First-principles data

r2SCAN predicts that FeMnO$_6$Y$_2$ in No. 14 (remark: not an altermagnet) has a spin polarisation of a current along its best direction of 0.00 %, a largest altermagnetic splitting of 0.00 eV and a mean altermagnetic splitting of 0.000 eV.
r2SCAN predicts that SrLaCrRuO6 in P2 has a spin polarisation of a current along its best direction of 0.00 %, a largest altermagnetic splitting of 0.00 eV, a mean altermagnetic splitting of 0.000 eV and a lead of the best altermagnetic order over the best other of -118.2 meV per magnetic atom.
r2SCAN predicts that AlB$_2$Fe$_2$ in No. 127 (remark: not an altermagnet) has a spin polarisation of a current along its best direction of 0.00 %, a largest altermagnetic splitting of 0.00 eV and a mean altermagnetic splitting of 0.000 eV.
r²SCAN+U predicts that Mo$_2$NaO$_4$ in No. 15 (remark: not an altermagnet, but too close in energy to one to be ranked) has a spin polarisation of a current along its best direction of 0.00 %, a largest altermagnetic splitting of 0.00 eV and a mean altermagnetic splitting of 0.000 eV.
r2SCAN gives Co2PdAl4 in I4/mmm a spin polarisation of a current along its best direction of 21 %, a largest altermagnetic splitting of 0.66 eV, a mean altermagnetic splitting of 0.119 eV and a lead of the best altermagnetic order over the best other of 4.9 meV per magnetic atom.
r²SCAN+U predicts that Cr$_2$O$_6$Sb in No. 136 (remark: not an altermagnet) has a spin polarisation of a current along its best direction of 0.00 %, a largest altermagnetic splitting of 0.00 eV and a mean altermagnetic splitting of 0.000 eV.
r2SCAN gives Cr$_2$S$_3$ in No. 167 a spin polarisation of a current along its best direction of 0.00 %, a largest altermagnetic splitting of 0.00 eV, a mean altermagnetic splitting of 0.000 eV and a lead of the best altermagnetic order over the best other of -74.3 meV per magnetic atom.
r2SCAN gives GdO$_4$Ru in No. 2 (remark: not an altermagnet) a spin polarisation of a current along its best direction of 0.00 %, a largest altermagnetic splitting of 0.00 eV and a mean altermagnetic splitting of 0.000 eV.